Calculated properties

* clean Ni(111) surface, surface Ni atom (bonded to 9 Ni, and to Mo of the adsorbate; 0.1 Å below the adsorbate-free surface's top heavy atom) beside reacted MoO2Cl2 (split into ClMoO2 (on Ni) and Cl (on Ni)), coverage 1.20 per nm²: r2SCAN+rVV10 (remark: other products may be lower) min. Ni-Ni bond distance 2.35 angstrom, longest Ni–Ni bond 2.60 angstrom, nickel–molybdenum bond distance to the adsorbate 2.24 angstrom